{"formula": "amorphous Ge23Ga17Se60", "xc": "r2SCAN with HSE06's shift", "remark": "a learned potential made the glass", "n at 1550 nm": 2.681}